First-principles data

BEEF-vdW run on In2PN [P3m1] finished: formation energy = 0.1 eV per atom
AM05+U run on VNbSc2O7 [Cm, #8] finished: net magnetic moment = 0.2 μB per atom